First-principles data

[r2SCAN-D4//ωB97X-D3(BJ)] gas-phase dissociative electron attachment e⁻ + La(NH2)(NEtMe)2 → La(NEtMe)2 + NH2⁻ (remark: not checked against measurements): reaction threshold energy from thermochemistry at 0 K = 3.29 eV
[PBE0-D3(BJ)//ωB97X-D3(BJ)] gas-phase dissociative electron attachment e⁻ + AsCl2(hmds) → AsCl(hmds)⁻ + Cl, hmds: bis(trimethylsilyl)amido (remark: not checked against measurements): reaction threshold energy from thermochemistry at 0 K = 1.74 eV
[CCSD(T)//ωB97X-D3(BJ)] gas-phase dissociative ionization e⁻ + Ge(iPr)Cl3 → GeCl3⁺ + iPr + 2 e⁻ (remark: not checked against measurements): reaction threshold energy from thermochemistry at 0 K = 11.73 eV
[PBE0-D3(BJ)//ωB97X-D3(BJ)] gas-phase ion-pair formation e⁻ + VH(vinyl)3 → VH(vinyl)2⁺ (rearranged) + C2H3⁻ + e⁻ (remark: not checked against measurements): reaction threshold energy from thermochemistry at 0 K = 7.20 eV
[PBE0-D3(BJ)//ωB97X-D3(BJ)] gas-phase ion-pair formation e⁻ + MoCl2(NMe2) → MoCl2⁻ + NMe2⁺ (rearranged) + e⁻ (remark: not checked against measurements): reaction threshold energy from thermochemistry at 0 K = 6.83 eV
[CCSD(T)//ωB97X-D3(BJ)] gas-phase dissociative ionization e⁻ + BPhCl2 → BCl2⁺ + Ph + 2 e⁻ (remark: not checked against measurements): reaction threshold energy from thermochemistry at 0 K = 12.47 eV
[B2GP-PLYP-D3(BJ)//ωB97X-D3(BJ)] gas-phase ion-pair formation e⁻ + Y(OH)(OEt)2 → Y(OH)(OEt)⁺ + OEt⁻ + e⁻ (remark: not checked against measurements): reaction threshold energy from thermochemistry at 0 K = 8.66 eV
[PBE0-D3(BJ)//ωB97X-D3(BJ)] gas-phase dissociative ionization e⁻ + PMe2(tBu) → PMe2 + tBu⁺ + 2 e⁻ (remark: not checked against measurements): reaction threshold energy from thermochemistry at 0 K = 9.35 eV
[PBE0-D3(BJ)//ωB97X-D3(BJ)] gas-phase ion-pair formation e⁻ + P(NEt2)2(OH) → P(NEt2)2⁺ + OH⁻ + e⁻ (remark: not checked against measurements): reaction threshold energy from thermochemistry at 0 K = 7.70 eV
[CCSD(T)//ωB97X-D3(BJ)] TaClBr3⁻ formation by electron attachment to gas-phase TaCl2Br3 with loss of a neutral chlorine atom (remark: not checked against measurements): reaction threshold energy from thermochemistry at 0 K = 1.46 eV
[ωB97M-V//ωB97X-D3(BJ)] gas-phase dissociative ionization e⁻ + Ti(OtBu)4 → Ti(OtBu)3 + OtBu⁺ (rearranged) + 2 e⁻ (remark: not checked against measurements): reaction threshold energy from thermochemistry at 0 K = 9.95 eV
[r2SCAN-D4//ωB97X-D3(BJ)] gas-phase dissociative ionization e⁻ + Hf(GeH3)(NMe2)3 → Hf(GeH3)(NMe2)2 + NMe2⁺ (rearranged) + 2 e⁻ (remark: not checked against measurements): reaction threshold energy from thermochemistry at 0 K = 10.13 eV
[ωB97M-V//ωB97X-D3(BJ)] gas-phase ion-pair formation e⁻ + Sb(tBu)Cl2 → Sb(tBu)Cl⁺ + Cl⁻ + e⁻ (remark: not checked against measurements): reaction threshold energy from thermochemistry at 0 K = 7.53 eV
[CCSD(T)//ωB97X-D3(BJ)] the gas-phase dissociative ionization e⁻ + GaMe2Ph → GaMePh⁺ + CH3 + 2 e⁻ (remark: not checked against measurements): reaction threshold energy from thermochemistry at 0 K = 9.19 eV
[r2SCAN-D4//ωB97X-D3(BJ)] the gas-phase ion-pair formation e⁻ + Ni(CO)2(NCMe) → Ni(CO)(NCMe)⁻ (rearranged) + CO⁺ + e⁻, NCMe: acetonitrile (remark: not checked against measurements; the double hybrid and the other functionals disagree): reaction threshold energy from thermochemistry at 0 K = 14.69 eV
[B2GP-PLYP-D3(BJ)//ωB97X-D3(BJ)] gas-phase ion-pair formation e⁻ + V(NMe2)2 → V(NMe2)⁻ + NMe2⁺ (rearranged) + e⁻ (remark: not checked against measurements): reaction threshold energy from thermochemistry at 0 K = 8.44 eV
[CCSD(T)//ωB97X-D3(BJ)] gas-phase ion-pair formation e⁻ + RuCpEt → RuEt⁺ (rearranged) + Cp⁻ + e⁻ (remark: not checked against measurements; some of this molecule's thresholds have a large triples correction): reaction threshold energy from thermochemistry at 0 K = 9.49 eV
[r2SCAN-D4//ωB97X-D3(BJ)] gas-phase dissociative electron attachment e⁻ + SiF3(iPr-amd) → SiF3⁻ + iPr-amd, iPr-amd: N,N'-diisopropylacetamidinato (remark: not checked against measurements): reaction threshold energy from thermochemistry at 0 K = 2.31 eV
[r2SCAN-D4//ωB97X-D3(BJ)] gas-phase dissociative electron attachment e⁻ + MgH(NEt2) → MgH + NEt2⁻ (remark: not checked against measurements): reaction threshold energy from thermochemistry at 0 K = 2.19 eV
[CCSD(T)//ωB97X-D3(BJ)] gas-phase dissociative electron attachment e⁻ + NbF4(NHMe) → NbF3(NHMe) + F⁻ (remark: not checked against measurements): reaction threshold energy from thermochemistry at 0 K = 2.11 eV
[CCSD(T)//ωB97X-D3(BJ)] gas-phase dissociative ionization e⁻ + AlCl2(OSiMe3) → AlCl(OSiMe3)⁺ (rearranged) + Cl + 2 e⁻ (remark: not checked against measurements): reaction threshold energy from thermochemistry at 0 K = 11.87 eV
[B2GP-PLYP-D3(BJ)//ωB97X-D3(BJ)] gas-phase dissociative ionization e⁻ + P(NEtMe)2(OH) → P(NEtMe)(OH) + NEtMe⁺ (rearranged) + 2 e⁻ (remark: not checked against measurements): reaction threshold energy from thermochemistry at 0 K = 8.18 eV
[CCSD(T)//ωB97X-D3(BJ)] the gas-phase dissociative ionization e⁻ + SiF(OMe)3 → Si(OMe)3⁺ + F + 2 e⁻ (remark: not checked against measurements): reaction threshold energy from thermochemistry at 0 K = 13.14 eV
[B2GP-PLYP-D3(BJ)//ωB97X-D3(BJ)] gas-phase dissociative electron attachment e⁻ + Cr(CO)4(NMe3) → Cr(CO)4⁻ + NMe3 (remark: not checked against measurements; spin-contaminated): reaction threshold energy from thermochemistry at 0 K = 0.11 eV
[B2GP-PLYP-D3(BJ)//ωB97X-D3(BJ)] gas-phase dissociative ionization e⁻ + AsMe2(NiPr2) → AsMe2⁺ + NiPr2 + 2 e⁻ (remark: not checked against measurements): reaction threshold energy from thermochemistry at 0 K = 10.21 eV
[r2SCAN-D4//ωB97X-D3(BJ)] gas-phase dissociative ionization e⁻ + SbCl2(OiPr) → SbCl(OiPr)⁺ + Cl + 2 e⁻ (remark: not checked against measurements): reaction threshold energy from thermochemistry at 0 K = 10.98 eV
[B2GP-PLYP-D3(BJ)//ωB97X-D3(BJ)] gas-phase ion-pair formation e⁻ + Zr(NMe2)3(OSiH3) → Zr(NMe2)2(OSiH3)⁺ + NMe2⁻ + e⁻ (remark: not checked against measurements): reaction threshold energy from thermochemistry at 0 K = 8.94 eV
[CCSD(T)//ωB97X-D3(BJ)] gas-phase dissociative ionization e⁻ + TiCpBr2 → TiCpBr + Br⁺ + 2 e⁻ (remark: not checked against measurements; some of this molecule's thresholds have a large triples correction): reaction threshold energy from thermochemistry at 0 K = 15.54 eV
[PBE0-D3(BJ)//ωB97X-D3(BJ)] gas-phase dissociative ionization e⁻ + Cr(CO)4(PMe3) → Cr(CO)4⁺ + PMe3 + 2 e⁻ (remark: not checked against measurements; a ground state's spin is unsure): reaction threshold energy from thermochemistry at 0 K = 8.93 eV
[PBE0-D3(BJ)//ωB97X-D3(BJ)] gas-phase dissociative ionization e⁻ + W(C2Me2)(CO)5 → W(C2Me2)(CO)4⁺ + CO + 2 e⁻, C2Me2: 2-butyne (remark: not checked against measurements): reaction threshold energy from thermochemistry at 0 K = 8.28 eV
[CCSD(T)//ωB97X-D3(BJ)] gas-phase ion-pair formation e⁻ + Ni(CO)2(NCMe) → Ni(CO)2⁻ + MeCN⁺ + e⁻, NCMe: acetonitrile (remark: not checked against measurements; some of this molecule's thresholds have a large triples correction; spin-contaminated): reaction threshold energy from thermochemistry at 0 K = 12.86 eV
[ωB97M-V//ωB97X-D3(BJ)] the gas-phase dissociative ionization e⁻ + Cr(CO)4(N2) → Cr(CO)3(N2) + CO⁺ + 2 e⁻: reaction threshold energy from thermochemistry at 0 K = 15.71 eV